Q: What does TASK give for a sheet of Bi2STeI2 (space group Pm) (1 layer) (remark: doubtful)?
A: The IP is 6.5 eV.